| Formula | Case | Functional | Remark | Result |
|---|---|---|---|---|
| α-cristobalite SiO2(101) surface with 4.9 single silanol groups per nm² | C atom (in C7H9O2Si; bonded to H and 2 C; one of 5 alike) of the adsorbed product of the step O-SiPh(OMe)2* + H2O → O-SiPh(OH)(OMe)* + MeOH (earlier: SiPh(OMe)3 binds at O-H and loses OMe as MeOH), coverage 0.61 per nm² | r2SCAN ΔSCF on r2SCAN+rVV10 geometries | its lab check passed, but had no case like this; the product may have lower forms | C 1s core-level binding energy (CLBE, from the surface's pre-adsorption vacuum level, aligned to one measured peak) 290.22 eV |
| low-density non-crystalline InGaZnO4 (mass density 4.75 g/cm³) | Zn atom (neighbours O at 1.93, 1.94 and 2.02 Å; H at 1.78 and 1.80 Å; nearest metal Zn at 2.83 Å; 1.78 Å from the defect) at an O vacancy holding two H (charge +1; as two H on metals; the missing O was bonded to 1 In and 3 Zn; nearest metals Zn at 1.8 Å, In at 2.0 Å, Zn at 2.1 Å, Zn at 3.0 Å and Zn at 3.1 Å) | LAK on r2SCAN geometries | a learned potential made the glass; the structure isn't a minimum in HSE06; this form is never the stable one in HSE06 | s-channel spin population in the atom's projector augmented-wave sphere -0.013 electrons; p-orbital spin population in the atom's PAW sphere -0.007 electrons; local d spin magnetization in the PAW sphere 0.083 electrons |